formula; symmetry; system; functional; remark; lanthanum-139 principal hyperfine constant closest to zero [MHz]; lanthanum-139 principal hyperfine constant A2 (second largest in magnitude) [MHz]; principal ¹³⁹La hyperfine coupling of largest magnitude [MHz]
hexagonal La2O3; P-3m1; La-site Mn (MnLa), charge -1, spin 5/2, about C3v symmetry, nucleus: La with 7 O at 2.37 to 2.82 Å, 3.91 Å from the atom with the most spin, mean of 6 alike; DFT-HSE06; "hardly checked against measurements for such a metal; the isotropic part lacks core polarization"; 0.12; 0.38; 0.67